Calculated properties

r2SCAN run on Zn3SSe2 (space group I-4m2, tetragonal), (100) facet, 3.9 Å thick finished: theoretical band gap = 2.96 eV
optPBE-vdW run on intermetallic VPd5 (space group Cmmm, orthorhombic), (100) facet, 3.8 Å thick finished: theoretical band gap = 0.00 eV
r2SCAN run on intermetallic CaZn2GaAl (space group Imm2, orthorhombic), (100) facet, 10.2 Å thick finished: theoretical band gap = 0.00 eV
HSE06 run on BaIrS2 (space group Cmcm) finished: theoretical band gap = 0.00 eV
HSE12 run on magnesium manganese oxide (Mg3MnO4) (space group I4/mmm, tetragonal) (remark: not the ground state) finished: theoretical band gap = 2.72 eV
MVS run on intermetallic Ir3Zn (space group P-6m2, hexagonal), (11-20) facet, 5.4 Å thick finished: theoretical band gap = 0.00 eV
HSEsol run on Sc2Pt10SbAs (space group I4/mmm) finished: theoretical band gap = 0.00 eV
PBEsol0 run on potassium iridium telluride (KIrTe2) (space group C2/m, monoclinic) finished: theoretical band gap = 2.00 eV
r2SCAN run on intermetallic Ru2PtNiAl4 (space group P4mm, tetragonal) finished: theoretical band gap = 0.00 eV
rev-vdW-DF2 run on palladium tin arsenide (Pd8SnAs2) (space group P-1, triclinic), (100) facet, 13.4 Å thick finished: theoretical band gap = 0.00 eV
SCAN+rVV10 run on copper zirconium fluoride (CuZrF6) (space group C2/m, monoclinic), (001) facet, 12.4 Å thick finished: theoretical band gap = 1.19 eV
HSE06 run on ordered GaTe0.5S2.5 (space group P1, triclinic) finished: theoretical band gap = 2.57 eV